{"compound": "fluorinated wurtzite ZnO(10-10), with 11.9 F per nm²", "system": "surface Zn atom (bonded to 2 F and O, and to O of the adsorbate; 0.2 Å below the adsorbate-free surface's top heavy atom) beside intact adsorbed iPrOH, coverage 0.75 per nm²", "method": "PBEsol ΔSCF on r²SCAN+rVV10 geometries", "remark": "its lab check passed, but had no case like this; the surface is metastable, as it has a lower form; a bond of the surface opens", "Zn 2p3/2 CLS relative to the substrate component [eV]": 0.78}